{"compound": "Ag1 Au1 Cs2 S2", "space_group": "P-6m2, #187", "method": "GGA-PBEsol", "ΔEf [eV per atom]": -0.65}
{"compound": "UAgSi", "space_group": "P63/mmc", "method": "GGA-PBEsol", "ΔEf [eV per atom]": 0.00}
{"compound": "In1 Mn1 Pd6", "space_group": "Cmmm, #65", "method": "MACE-MPA-0 (machine-learned potential)", "ΔEf [eV per atom]": -0.35}
{"compound": "Cr2 V2 W1", "space_group": "R-3m, #166", "method": "GGA-PBEsol", "ΔEf [eV per atom]": -0.04}
{"compound": "Nb1 Pt1 S2 Se2", "space_group": "Cm, #8", "method": "r²SCAN+D3(BJ)", "ΔEf [eV per atom]": -0.71}
{"compound": "Fe2 Ni9 Pt1", "space_group": "Cmmm, #65", "method": "GGA-PBEsol", "ΔEf [eV per atom]": -0.06}
{"compound": "Cd3 Mg1 Se5 Sn1", "space_group": "R3m, #160", "method": "PET-OMat-S (machine-learned potential)", "ΔEf [eV per atom]": -0.61}
{"compound": "C1 In2 Zr1", "space_group": "P63/mmc, #194", "method": "r²SCAN", "ΔEf [eV per atom]": 0.62}
{"compound": "Ba2 Co1 Cu2 O2 Se2", "space_group": "I4/mmm, #139", "method": "GGA-PBEsol", "ΔEf [eV per atom]": -1.31}
{"compound": "Ba1 I1 Pb1", "space_group": "R-3m, #166", "method": "r²SCAN+D3(BJ)", "ΔEf [eV per atom]": -1.44}
{"compound": "Ag1 In2 Sc1", "space_group": "Pm-3m, #221", "method": "MACE-MPA-0 (machine-learned potential)", "ΔEf [eV per atom]": -0.21}
{"compound": "Mn6 Sn1 Zn1", "space_group": "P-6m2, #187", "method": "AM05", "remark": "not the ground state; doubtful: it includes the strain energy of another functional's geometry", "ΔEf [eV per atom]": 0.18}
{"compound": "As1 In1 S4", "space_group": "I-4, #82", "method": "r²SCAN", "ΔEf [eV per atom]": -0.33}
{"compound": "Pb3SrTa2Se9", "space_group": "P-3m1", "method": "GGA-PBEsol", "ΔEf [eV per atom]": -0.53}
{"compound": "As2 Pd1 Pt1 Tm2", "space_group": "P-4m2, #115", "method": "r²SCAN", "ΔEf [eV per atom]": -1.13}
{"compound": "Co3 Cu6 Ti1 Zr2", "space_group": "Cmmm, #65", "method": "HSE", "remark": "doubtful: it includes the strain energy of another functional's geometry", "ΔEf [eV per atom]": 0.03}
{"compound": "Ni1 Rh1 Ta5 V1", "space_group": "P1, #1", "system": "ordered, space group P1, 58% unlike pairs", "method": "GGA-PBEsol", "ΔEf [eV per atom]": -0.19}
{"compound": "B4 Cr1 Ta1 Ti4", "space_group": "P3m1, #156", "method": "GGA-PBEsol", "ΔEf [eV per atom]": -0.14}
{"compound": "Li4Ag3", "space_group": "I4/mmm", "method": "GGA-PBEsol", "ΔEf [eV per atom]": -0.17}
{"compound": "Mo3Co3Pt2", "space_group": "Pmm2", "method": "GGA-PBEsol", "ΔEf [eV per atom]": 0.03}
{"compound": "Ir1 Sc2", "space_group": "I4/mcm, #140", "method": "vdW-DF2", "remark": "doubtful: it includes the strain energy of another functional's geometry", "ΔEf [eV per atom]": -0.86}
{"compound": "Ge1 P4 V1 Zn2", "space_group": "I-4, #82", "method": "SevenNet-0 (machine-learned potential)", "ΔEf [eV per atom]": -0.19}
{"compound": "Au1 Sb4 Sn5", "space_group": "I4/mmm, #139", "method": "r²SCAN", "ΔEf [eV per atom]": 0.03}
{"compound": "C10H6As4S4", "space_group": "Fmmm, #69", "method": "HSE06+D3(BJ)", "ΔEf [eV per atom]": 0.28}